First-principles data

Within MACE-MPA-0 (machine-learned potential), TlSe-type In0.5Ga0.5Se (I4/mcm) (initial structure: I4/mcm) is found to have a heat of formation of -0.51 eV atom⁻¹.
Within HSE06+D3(BJ), ordered NbMo0.5W0.5S3Se (P1) (-3% biaxial strain parallel to (001)) (remark: doubtful: the cells may differ in a second way, such as a distortion that only some of them made, so their differences needn't come from the stated change) is found to have a calculated band gap Eg of 0.00 eV.
Within r2SCAN, dicalcium cuprate (Ca2CuO3) (Immm) (under 20 GPa pressure) is found to have a maximum first-shell Ca–neighbour separation r_max of 2.385 Å and a volumetric change of -12.01 %.
Within GLLB-SC, ordered Sc0.5Ga0.5N (P3m1) is found to have a calculated minimum direct band gap of 3.888 eV.
Within r2SCAN, Sr2HfTiSe6 (P4mm) (at 1 GPa) is found to have a mean atomic volume of 26.4 Å3/atom.
Within PBEsol+DMFT, FeNi2Ga (P4/mmm) (at 7.5 GPa) is found to have a max. long-lived d moment (PM state) of 1.991 μ_B and a largest unscreened (instantaneous) d-shell local moment of 2.375 μ_B.
Within SevenNet-0 (machine-learned potential), Pd6AuCu2Sn3 (Pmmm) (-1.5% biaxial strain parallel to (010)) is found to have a strain energy per atom of 3.099 meV per atom and an average of the two in-plane principal stresses (tension taken as positive) of -2.099 GPa.
Within PBEsol, Sr2CuGaO3S (P4/nmm) (sheared by +5.4% between the [001] and [110] axes) is found to have an electron effective mass of 0.26 mₑ.